{"formula": "gas-phase dissociation SiMe(SH) → Si(SH) + CH3", "xc": "CCSD(T)//ωB97X-D3(BJ)", "remark": "not checked against measurements", "bond dissociation energy at 0 K [eV]": 3.05}
{"formula": "CFBrI + Br channel of gas-phase CFBr2I dissociation", "xc": "B2GP-PLYP-D3(BJ)//ωB97X-D3(BJ)", "remark": "not checked against measurements", "bond dissociation energy at 0 K [eV]": 2.44}